Relaxed structures from a DFT study of interstitial N at the C core of the Lomer edge dislocation in SiC (F-43m)

They can include metastable forms and reference structures, such as a clean host or a free molecule. Learned potentials proposed many of the starting structures, and made any amorphous part.

The defect in the dipole's cell (C280NSi280, charge -3), relaxed in r2SCAN:
561
Lattice="15.3561 -15.482 -1.5404 15.3562 15.482 1.5401 0 0 12.3218" pbc="T T T"
Si 15.318 -13.82 0.001
C 13.92 -12.652 0.001
C 16.974 -12.725 0.001
Si 15.754 -9.396 0.002
Si 18.834 -9.442 0.002
Si 12.741 -9.322 0.003
Si 9.721 -9.227 -0.003
C 20.435 -8.354 0.001
C 14.28 -8.264 0.003
C 17.319 -8.304 0.002
C 8.186 -8.203 0
C 11.265 -8.219 0
Si 6.653 -5.166 0.001
Si 9.73 -5.166 0.001
Si 12.741 -5.074 0.001
Si 15.743 -4.985 -0.001
Si 18.832 -4.948 -0.001
Si 21.975 -4.89 0.002
Si 25.13 -4.897 0.007
C 8.191 -4.18 0.001
C 5.183 -4.061 0.001
C 11.2 -4.062 0.001
C 14.169 -3.908 0
C 17.224 -3.855 -0.003
C 20.349 -3.793 -0.002
C 26.757 -3.795 0.002
C 23.572 -3.725 0.014
Si 7.043 -1.04 0
Si 9.342 -1.04 0
Si 4.184 -0.676 0.001
Si 12.202 -0.676 0
Si 1.132 -0.582 0
Si 15.251 -0.579 -0.002
Si 18.358 -0.508 -0.011
Si 28.739 -0.516 -0.001
Si 21.57 -0.39 -0.021
Si 25.539 -0.372 -0.006
C 15.071 -14.906 1.541
Si 14.076 -11.565 1.542
Si 17.128 -11.63 1.542
C 18.762 -10.561 1.542
C 15.667 -10.49 1.542
C 12.675 -10.379 1.541
Si 8.189 -7.193 1.541
Si 11.271 -7.196 1.542
Si 14.293 -7.193 1.541
Si 17.332 -7.187 1.541
Si 20.438 -7.199 1.541
Si 23.544 -7.207 1.541
C 6.644 -6.18 1.541
C 9.735 -6.182 1.541
C 12.776 -6.124 1.541
C 15.793 -6.08 1.54
C 18.872 -6.075 1.54
C 21.991 -6.041 1.542
Si 8.192 -3.176 1.541
Si 5.254 -3.018 1.541
Si 11.13 -3.017 1.541
Si 14.048 -2.818 1.54
Si 17.103 -2.749 1.539
Si 20.258 -2.664 1.538
Si 26.831 -2.667 1.54
Si 23.545 -2.545 1.541
C 6.775 -2.051 1.541
C 9.607 -2.051 1.54
C 3.934 -1.759 1.541
C 12.45 -1.759 1.54
C 15.47 -1.668 1.539
C 18.566 -1.608 1.535
C 28.532 -1.611 1.54
C 21.775 -1.491 1.539
C 25.319 -1.484 1.539
Si 6.24 1.437 1.542
Si 10.14 1.436 1.54
Si 3.053 1.598 1.542
Si 13.322 1.603 1.539
Si 16.409 1.671 1.54
Si 19.429 1.76 1.533
Si 27.649 1.755 1.54
Si 22.242 2.067 1.526
Si 24.824 2.072 1.536
C 8.184 2.41 1.541
C 4.783 2.654 1.542
C 11.59 2.659 1.538
C 14.753 2.767 1.539
C 17.802 2.844 1.54
C 20.695 3.047 1.538
C 26.383 3.041 1.541
C 23.534 3.307 1.537
Si 6.623 5.945 1.542
Si 9.748 5.944 1.541
Si 12.893 6.044 1.542
Si 15.967 6.101 1.547
Si 18.992 6.161 1.541
Si 22.002 6.26 1.538
C 8.188 7.109 1.542
C 11.296 7.13 1.542
C 14.406 7.19 1.544
C 17.452 7.222 1.542
C 20.463 7.271 1.541
Si 19 10.408 1.541
Si 12.911 10.533 1.542
Si 16.001 10.493 1.541
C 14.522 11.622 1.542
C 17.572 11.575 1.541
Si 15.318 -13.82 3.082
C 13.919 -12.653 3.082
C 16.973 -12.725 3.082
Si 15.753 -9.396 3.081
Si 18.833 -9.442 3.082
Si 12.74 -9.322 3.08
Si 9.72 -9.228 3.088
C 20.434 -8.354 3.081
C 14.28 -8.264 3.08
C 17.318 -8.304 3.081
C 8.186 -8.203 3.082
C 11.264 -8.219 3.083
Si 6.652 -5.166 3.081
Si 9.729 -5.166 3.081
Si 12.74 -5.074 3.081
Si 15.741 -4.987 3.082
Si 18.826 -4.95 3.081
Si 21.966 -4.886 3.081
Si 25.119 -4.888 3.08
C 8.19 -4.179 3.081
C 5.181 -4.061 3.081
C 11.199 -4.061 3.081
C 14.168 -3.907 3.081
C 17.22 -3.857 3.081
C 20.341 -3.794 3.081
C 26.748 -3.791 3.081
C 23.546 -3.701 3.08
Si 7.042 -1.039 3.081
Si 9.342 -1.039 3.08
Si 4.182 -0.676 3.082
Si 12.204 -0.676 3.081
Si 1.128 -0.582 3.081
Si 15.255 -0.582 3.081
Si 18.357 -0.519 3.08
Si 28.733 -0.517 3.081
Si 21.551 -0.377 3.082
Si 25.532 -0.372 3.082
C 5.9 0.375 3.082
C 10.479 0.377 3.08
C 2.802 0.515 3.082
C 13.575 0.52 3.079
C 16.66 0.583 3.08
C 19.753 0.678 3.078
C 27.33 0.672 3.082
C 22.719 1.061 3.085
C 24.358 1.061 3.083
Si 8.186 3.582 3.081
Si 4.911 3.764 3.082
Si 11.463 3.765 3.079
Si 14.6 3.856 3.08
Si 17.647 3.923 3.079
Si 20.603 4.09 3.081
Si 26.473 4.089 3.082
Si 23.534 4.265 3.084
C 6.595 4.783 3.081
C 9.774 4.783 3.08
C 12.964 4.926 3.079
C 16.056 5.005 3.08
C 19.05 5.11 3.08
C 22.011 5.261 3.082
C 25.066 5.255 3.082
Si 11.294 8.279 3.082
Si 14.397 8.299 3.081
Si 17.443 8.288 3.081
Si 20.462 8.29 3.081
C 9.748 9.437 3.084
C 12.861 9.412 3.081
C 15.943 9.403 3.081
C 18.957 9.363 3.081
Si 14.637 12.725 3.08
Si 17.694 12.661 3.081
C 16.271 13.812 3.081
C 15.075 -14.905 4.623
Si 14.08 -11.562 4.621
Si 17.13 -11.628 4.622
C 18.764 -10.56 4.622
C 15.67 -10.488 4.621
C 12.682 -10.373 4.617
Si 8.188 -7.192 4.623
Si 11.272 -7.195 4.622
Si 14.293 -7.194 4.621
Si 17.332 -7.187 4.622
Si 20.438 -7.199 4.621
Si 23.544 -7.207 4.619
C 6.643 -6.18 4.621
C 9.735 -6.181 4.621
C 12.777 -6.123 4.621
C 15.792 -6.081 4.622
C 18.872 -6.075 4.622
C 21.992 -6.042 4.619
Si 8.192 -3.176 4.621
Si 5.254 -3.018 4.622
Si 11.13 -3.017 4.621
Si 14.048 -2.818 4.622
Si 17.103 -2.75 4.623
Si 20.259 -2.665 4.624
Si 26.831 -2.667 4.622
Si 23.545 -2.545 4.62
C 6.775 -2.051 4.621
C 9.607 -2.051 4.621
C 3.934 -1.76 4.622
C 12.45 -1.759 4.621
C 15.47 -1.668 4.622
C 18.566 -1.609 4.625
C 28.532 -1.611 4.621
C 21.776 -1.492 4.622
C 25.318 -1.484 4.623
Si 6.24 1.437 4.622
Si 10.14 1.436 4.62
Si 3.053 1.599 4.622
Si 13.322 1.603 4.62
Si 16.409 1.671 4.621
Si 19.428 1.761 4.624
Si 27.648 1.755 4.623
Si 22.24 2.065 4.647
Si 24.822 2.071 4.631
C 8.184 2.41 4.621
C 4.783 2.654 4.623
C 11.589 2.659 4.619
C 14.752 2.767 4.62
C 17.8 2.845 4.618
C 20.694 3.047 4.623
C 26.381 3.04 4.623
C 23.532 3.305 4.63
Si 6.622 5.944 4.621
Si 9.748 5.944 4.62
Si 12.893 6.044 4.618
Si 15.966 6.101 4.612
Si 18.991 6.162 4.62
Si 22.002 6.26 4.625
C 8.187 7.108 4.62
C 11.296 7.128 4.619
C 14.406 7.19 4.616
C 17.451 7.222 4.618
C 20.463 7.271 4.621
Si 18.998 10.408 4.621
Si 12.906 10.535 4.62
Si 15.998 10.494 4.62
C 14.517 11.624 4.621
C 17.57 11.575 4.621
C 23.575 -3.728 6.145
Si 17.613 3.961 6.137
C 16.033 5.025 6.146
Si 15.328 -13.817 6.161
C 16.98 -12.723 6.162
C 13.931 -12.648 6.161
Si 15.755 -9.396 6.162
Si 18.834 -9.442 6.162
Si 12.74 -9.323 6.161
Si 9.721 -9.226 6.165
C 20.435 -8.353 6.162
C 14.28 -8.265 6.161
C 17.319 -8.304 6.162
C 8.185 -8.202 6.163
C 11.266 -8.218 6.162
Si 6.652 -5.166 6.162
Si 9.73 -5.166 6.161
Si 12.741 -5.074 6.162
Si 15.743 -4.986 6.163
Si 18.832 -4.948 6.164
Si 21.976 -4.891 6.159
Si 25.131 -4.899 6.152
C 8.191 -4.18 6.161
C 5.182 -4.062 6.161
C 11.2 -4.062 6.161
C 14.169 -3.908 6.162
C 17.224 -3.856 6.164
C 20.351 -3.794 6.163
C 26.758 -3.796 6.158
Si 7.043 -1.04 6.161
Si 9.341 -1.04 6.161
Si 4.184 -0.676 6.162
Si 12.202 -0.677 6.162
Si 1.132 -0.582 6.162
Si 15.251 -0.58 6.164
Si 18.358 -0.508 6.17
Si 28.738 -0.516 6.163
Si 21.57 -0.393 6.185
Si 25.537 -0.372 6.169
C 5.901 0.375 6.163
C 10.475 0.378 6.161
C 2.805 0.515 6.163
C 13.57 0.522 6.161
C 16.651 0.592 6.166
C 19.735 0.696 6.174
C 27.335 0.674 6.164
C 22.714 1.046 6.188
C 24.352 1.053 6.174
Si 8.184 3.583 6.16
Si 4.912 3.765 6.162
Si 11.456 3.767 6.159
Si 14.586 3.864 6.156
Si 20.603 4.087 6.174
Si 26.481 4.098 6.16
Si 23.52 4.242 6.193
C 6.595 4.783 6.161
C 9.771 4.784 6.159
C 12.955 4.93 6.157
C 19.044 5.114 6.156
C 25.057 5.245 6.169
C 22.009 5.26 6.166
Si 11.294 8.278 6.157
Si 14.398 8.296 6.158
Si 17.441 8.286 6.159
Si 20.46 8.289 6.162
C 9.749 9.436 6.155
C 12.862 9.41 6.158
C 15.943 9.402 6.159
C 18.955 9.362 6.161
Si 14.637 12.725 6.161
Si 17.693 12.66 6.161
C 16.271 13.812 6.161
Si 19.294 1.879 7.648
C 15.1 -14.903 7.702
Si 14.082 -11.561 7.702
Si 17.132 -11.628 7.703
C 18.765 -10.56 7.703
C 15.672 -10.487 7.703
C 12.682 -10.375 7.702
Si 8.188 -7.192 7.702
Si 11.273 -7.195 7.702
Si 14.293 -7.195 7.702
Si 17.333 -7.187 7.703
Si 20.441 -7.199 7.702
Si 23.547 -7.207 7.7
C 6.642 -6.18 7.702
C 9.735 -6.181 7.702
C 12.778 -6.123 7.702
C 15.794 -6.082 7.703
C 18.875 -6.075 7.703
C 21.996 -6.042 7.7
Si 8.192 -3.177 7.701
Si 5.255 -3.019 7.701
Si 11.131 -3.018 7.701
Si 14.05 -2.818 7.702
Si 17.116 -2.746 7.706
Si 20.298 -2.664 7.711
Si 26.85 -2.672 7.699
Si 23.589 -2.586 7.68
C 6.775 -2.052 7.701
C 9.607 -2.051 7.701
C 3.937 -1.76 7.702
C 12.449 -1.759 7.702
C 15.471 -1.665 7.704
C 18.586 -1.597 7.713
C 21.895 -1.578 7.674
C 28.549 -1.613 7.702
C 25.352 -1.491 7.704
Si 6.242 1.437 7.702
Si 10.13 1.437 7.701
Si 3.058 1.6 7.702
Si 13.302 1.608 7.699
Si 16.369 1.694 7.695
Si 27.664 1.763 7.701
Si 24.847 2.093 7.697
C 8.182 2.41 7.701
C 4.786 2.655 7.703
C 11.578 2.661 7.699
C 14.724 2.778 7.698
C 17.715 2.919 7.668
C 20.679 3.045 7.705
C 26.403 3.058 7.69
C 23.491 3.257 7.724
Si 6.622 5.945 7.702
Si 9.746 5.945 7.7
Si 12.889 6.045 7.699
Si 15.962 6.101 7.696
Si 18.985 6.161 7.699
Si 21.999 6.261 7.706
C 8.187 7.109 7.7
C 11.293 7.131 7.699
C 14.403 7.19 7.698
C 17.447 7.222 7.699
C 20.459 7.271 7.702
Si 18.999 10.407 7.701
Si 12.912 10.531 7.699
Si 16.001 10.492 7.7
C 14.522 11.621 7.7
C 17.572 11.574 7.701
Si 22.189 1.927 7.837
Si 15.329 -13.817 9.242
C 16.981 -12.723 9.243
C 13.933 -12.648 9.244
Si 15.755 -9.396 9.243
Si 18.835 -9.441 9.243
Si 12.741 -9.323 9.243
Si 9.722 -9.226 9.24
C 20.436 -8.353 9.242
C 14.281 -8.265 9.243
C 17.32 -8.304 9.243
C 8.186 -8.202 9.242
C 11.266 -8.218 9.242
Si 6.653 -5.166 9.242
Si 9.731 -5.166 9.242
Si 12.742 -5.074 9.242
Si 15.744 -4.986 9.242
Si 18.834 -4.949 9.242
Si 21.984 -4.892 9.242
Si 25.134 -4.897 9.241
C 8.191 -4.18 9.242
C 5.183 -4.062 9.242
C 11.201 -4.062 9.242
C 14.17 -3.908 9.242
C 17.227 -3.858 9.242
C 20.359 -3.799 9.242
C 26.762 -3.796 9.241
C 23.578 -3.722 9.242
Si 7.043 -1.042 9.242
Si 9.338 -1.041 9.241
Si 4.19 -0.676 9.242
Si 12.188 -0.676 9.242
Si 1.148 -0.582 9.242
Si 15.216 -0.572 9.242
Si 18.257 -0.489 9.237
Si 21.941 -0.527 9.24
Si 28.784 -0.516 9.241
Si 25.661 -0.37 9.242
C 5.904 0.376 9.243
C 10.467 0.379 9.241
C 2.814 0.516 9.243
C 13.547 0.526 9.24
C 16.589 0.615 9.241
N 20.775 0.681 9.189
C 27.406 0.675 9.242
C 19.389 0.916 9.228
C 24.595 1.091 9.246
Si 8.184 3.583 9.242
Si 4.913 3.765 9.243
Si 11.453 3.768 9.24
Si 14.579 3.867 9.241
Si 17.608 3.959 9.24
Si 20.587 4.088 9.239
Si 26.48 4.095 9.242
Si 23.525 4.246 9.242
C 6.596 4.784 9.242
C 9.769 4.785 9.241
C 12.95 4.933 9.24
C 16.029 5.024 9.241
C 19.035 5.116 9.242
C 25.061 5.249 9.242
C 22.004 5.259 9.243
Si 11.295 8.279 9.24
Si 14.399 8.295 9.241
Si 17.441 8.285 9.241
Si 20.459 8.288 9.242
C 9.751 9.437 9.238
C 12.864 9.41 9.24
C 15.943 9.401 9.241
C 18.955 9.362 9.242
Si 14.647 12.722 9.24
Si 17.698 12.659 9.241
C 16.279 13.812 9.242
C 23.089 0.928 9.254
Si 22.22 1.945 10.672
C 15.076 -14.905 10.782
Si 14.081 -11.562 10.784
Si 17.131 -11.628 10.784
C 18.765 -10.56 10.784
C 15.671 -10.488 10.784
C 12.683 -10.372 10.787
Si 8.189 -7.192 10.781
Si 11.272 -7.195 10.782
Si 14.293 -7.195 10.783
Si 17.333 -7.188 10.783
Si 20.441 -7.199 10.783
Si 23.547 -7.207 10.783
C 6.643 -6.18 10.782
C 9.735 -6.181 10.782
C 12.778 -6.123 10.782
C 15.794 -6.082 10.782
C 18.874 -6.075 10.782
C 21.996 -6.042 10.783
Si 8.193 -3.177 10.782
Si 5.256 -3.019 10.783
Si 11.131 -3.018 10.782
Si 14.049 -2.818 10.782
Si 17.115 -2.745 10.778
Si 20.294 -2.662 10.772
Si 26.85 -2.672 10.783
Si 23.586 -2.582 10.801
C 6.776 -2.052 10.783
C 9.607 -2.051 10.782
C 3.937 -1.76 10.782
C 12.449 -1.759 10.782
C 15.471 -1.665 10.779
C 18.584 -1.595 10.767
C 21.884 -1.57 10.808
C 28.549 -1.613 10.781
C 25.351 -1.49 10.78
Si 6.243 1.437 10.783
Si 10.131 1.438 10.782
Si 3.059 1.6 10.783
Si 13.303 1.608 10.782
Si 16.371 1.693 10.787
Si 27.667 1.763 10.783
Si 19.303 1.872 10.821
Si 24.858 2.094 10.791
C 8.183 2.41 10.782
C 4.786 2.655 10.784
C 11.579 2.661 10.78
C 14.726 2.778 10.783
C 17.722 2.915 10.81
C 20.69 3.035 10.773
C 26.409 3.06 10.795
C 23.507 3.266 10.768
Si 6.623 5.945 10.783
Si 9.747 5.945 10.782
Si 12.889 6.046 10.782
Si 15.963 6.101 10.786
Si 18.985 6.161 10.784
Si 21.999 6.261 10.779
C 8.188 7.109 10.782
C 11.294 7.131 10.782
C 14.404 7.19 10.783
C 17.447 7.222 10.784
C 20.459 7.271 10.783
Si 19 10.407 10.782
Si 12.914 10.531 10.782
Si 16.002 10.492 10.782
C 14.525 11.621 10.782
C 17.573 11.574 10.782
C 5.901 0.376 12.323
C 10.476 0.378 12.321
C 2.805 0.515 12.323
C 13.57 0.522 12.319
C 16.653 0.591 12.316
C 19.74 0.694 12.301
C 27.336 0.674 12.321
C 22.719 1.048 12.309
C 24.357 1.055 12.314
Si 8.185 3.583 12.323
Si 4.913 3.765 12.324
Si 11.457 3.767 12.322
Si 14.587 3.864 12.325
Si 17.616 3.958 12.343
Si 20.606 4.083 12.307
Si 26.484 4.1 12.327
Si 23.526 4.247 12.299
C 6.596 4.783 12.323
C 9.772 4.785 12.322
C 12.956 4.931 12.323
C 16.035 5.024 12.335
C 19.047 5.111 12.325
C 25.061 5.248 12.318
C 22.01 5.259 12.319
Si 11.295 8.279 12.323
Si 14.4 8.296 12.324
Si 17.442 8.286 12.324
Si 20.46 8.289 12.322
C 9.751 9.437 12.325
C 12.864 9.41 12.323
C 15.944 9.402 12.323
C 18.956 9.362 12.323
Si 14.647 12.722 12.323
Si 17.698 12.659 12.322
C 16.279 13.812 12.322
